Calculated properties

Formula, Case, Method, Remark, Zero-point correction to the transition-state energy (relative to the separated reactants) [eV]
methylated amorphous SiO₂ with 2.8 Si-CH₃/nm² and 1.4 OH/nm² (model of SiOCH), "reaction O-H* + MoCp2H2 → O-MoH2(C5H5)* + CpH (MoCp2H2 = bis(cyclopentadienyl)dihydridomolybdenum), A = 1.45 nm² per cell", r2SCAN+rVV10, one patch of a glass that a learned potential made; the slab may have a lower form, 0.02